Calculated properties

PBEsol gives the magnesium scandium oxide Mg2Sc6O (Fm-3m) an electronic density of states near the Fermi level (within about 0.4 eV) of 1.120 states/eV per atom. HSE06 predicts that the Ti-Ni-Ga compound TiNi6Ga (P4/mmm) has an electronic density of states near the Fermi level (within about 0.4 eV) of 0.505 states/eV per atom. r2SCAN gives the Pt-Pd-Al compound Pt2Pd5Al (Pbam) an electronic density of states near the Fermi level (within about 0.4 eV) of 0.984 states/eV per atom. PBEsol gives the point defect Ga_{Hf} in Heusler HfNi2Al (site fraction 1/8) an electronic density of states near the Fermi level (within about 0.4 eV) of 0.613 states/eV per atom. HSE06 predicts that the neutral point defect V_{As} in magnesium rhodium arsenide Mg4Rh7As6 (Im-3m) (34-atom host supercell) has an electronic density of states near the Fermi level (within about 0.4 eV) of 0.259 states/eV per atom. r2SCAN predicts that the neutral point defect V_{Ta} (next to 4 Al and 8 Ta) in Ta-Al compound Ta2Al (I4_1/amd) (24-atom host supercell) has an electronic density of states near the Fermi level (within about 0.4 eV) of 0.542 states/eV per atom. vdW-DF2 gives the point defect P_{Sb} (8-fold site) in zirconium antimonide Zr5Sb4 (P6_3/mcm) (site fraction 1/16) an electronic density of states near the Fermi level (within about 0.4 eV) of 0.593 states/eV per atom. LDA predicts that a neutral Li interstitial in BaScIrO6 (P312) (27-atom cell) (remark: doubtful) has an electronic density of states near the Fermi level (within about 0.4 eV) of 0.756 states/eV per atom and a net magnetic moment of the simulation cell (spin only) of 0.004 Bohr magnetons. GAM gives the point defect Hf_{Zr} in zirconium iron silicide Zr2Fe3Si (P6_3/mmc) (doped with 25% hafnium) an electronic density of states near the Fermi level (within about 0.4 eV) of 0.608 states/eV per atom, a DOS spin polarization near EF of -0.59 %, a net magnetic moment of the simulation cell (spin only) of 9.105 Bohr magnetons and a largest on-site spin moment of 1.947 Bohr magnetons. PBEsol predicts that the Ca-Ir-Rh compound Ca2IrRh3 (R-3m) has an electronic density of states near the Fermi level (within about 0.4 eV) of 1.057 states/eV per atom. PBEsol gives the Sr-Mg-Ga compound SrMg6Ga2 (P4/mmm) an electronic density of states near the Fermi level (within about 0.4 eV) of 0.403 states/eV per atom. HSE06 gives Se substituting for Br (site 3 of 4) in Sc7CBr12 (R3) (1 in 24) an electronic density of states near the Fermi level (within about 0.4 eV) of 0.222 states/eV per atom. WC predicts that the point defect Ni_{Co} (next to 7 Si and 1 V) in vanadium cobalt silicide VCo2Si3 (R3m) (site fraction 1/8) has an electronic density of states near the Fermi level (within about 0.4 eV) of 0.409 states/eV per atom. r2SCAN predicts that rock-salt InP (Fm-3m) has an electronic density of states near the Fermi level (within about 0.4 eV) of 0.468 states/eV per atom. PBEsol predicts that a neutral Nb vacancy (site 2 of 5) in Nb14FePt (P4/mmm) (32-atom cell) has an electronic density of states near the Fermi level (within about 0.4 eV) of 0.932 states/eV per atom, a DOS spin polarization near EF of 1.78 %, a net magnetic moment of the simulation cell (spin only) of 1.181 Bohr magnetons and a largest on-site spin moment of 0.855 Bohr magnetons. HLE17 predicts that the point defect Pd_{Cu} in Ti-W-Cu compound Ti3WCu2 (P4/mmm) (doped with 25% palladium) has an electronic density of states near the Fermi level (within about 0.4 eV) of 1.184 states/eV per atom. r²SCAN+rVV10 predicts that the point defect Sn_{Ga} in Ti3GaCN (P-3m1) (site fraction 1/8) has an electronic density of states near the Fermi level (within about 0.4 eV) of 0.391 states/eV per atom. rev-vdW-DF2 gives the hafnium zirconium nitride Hf3ZrN2 (C2/m) an electronic density of states near the Fermi level (within about 0.4 eV) of 0.692 states/eV per atom. HSEsol gives the neutral point defect Mg_{Ni} in Mg-Ni-Al compound MgNi4Al8 (C2/m) (26-atom host supercell) an electronic density of states near the Fermi level (within about 0.4 eV) of 0.235 states/eV per atom. SG4 predicts that Pt substituting for Pd (6-fold site) in Pd16Se7 (I-43m) (1 in 32) has an electronic density of states near the Fermi level (within about 0.4 eV) of 0.615 states/eV per atom. MS-B86bl gives Ti2TaNbC2 (P3m1) an electronic density of states near the Fermi level (within about 0.4 eV) of 0.696 states/eV per atom. mBEEF predicts that the point defect Fe_{Pt} (site 3 of 3) in Nb-V-Pt compound NbV4Pt5 (P4/mmm) (doped with 10% iron) has an electronic density of states near the Fermi level (within about 0.4 eV) of 0.785 states/eV per atom. vdW-DF3-opt2 predicts that the point defect Zr_{Ti} in titanium diboride (TiB2) (P-3m1) (site fraction 1/18) has an electronic density of states near the Fermi level (within about 0.4 eV) of 0.139 states/eV per atom. GAM predicts that the Ti-Nb-Mn compound TiNb2Mn3 (P4/mmm) has an electronic density of states near the Fermi level (within about 0.4 eV) of 0.656 states/eV per atom and a DOS spin polarization near EF of -32.93 %. mBEEF predicts that the La-Pt-Ga compound La3Pt4Ga4 (Immm) has an electronic density of states near the Fermi level (within about 0.4 eV) of 0.644 states/eV per atom. HSE06 gives a neutral Sn-on-La antisite (next to 2 La, 2 Pd and 5 Sn) in La4PdSn3 (Pmm2) (32-atom cell) an electronic density of states near the Fermi level (within about 0.4 eV) of 0.651 states/eV per atom. LDA predicts that the V-W compound V2W (P6_3/mmc) has an electronic density of states near the Fermi level (within about 0.4 eV) of 0.854 states/eV per atom. r2SCAN gives the platinum palladium telluride PtPd3Te8 (P-3m1) an electronic density of states near the Fermi level (within about 0.4 eV) of 0.445 states/eV per atom. HSE12s gives the point defect In_{Mo} in A15 trimolybdenum silicide (site fraction 1/24) an electronic density of states near the Fermi level (within about 0.4 eV) of 0.411 states/eV per atom. r2SCAN gives the Sc-Ir-Co-Sn compound Sc3Ir2CoSn3 (P-62m) an electronic density of states near the Fermi level (within about 0.4 eV) of 0.433 states/eV per atom, a DOS spin polarization near EF of -8.92 % and a largest on-site spin moment of 0.834 Bohr magnetons. HSE06 gives the neutral point defect V_{Al} in titanium aluminum carbide Ti2AlC (R-3m) (28-atom host supercell) an electronic density of states near the Fermi level (within about 0.4 eV) of 0.338 states/eV per atom. HISS predicts that the point defect Al_{Pt} in rhodium platinum silicide RhPtSi (F-43m) (site fraction 1/8) has an electronic density of states near the Fermi level (within about 0.4 eV) of 0.176 states/eV per atom.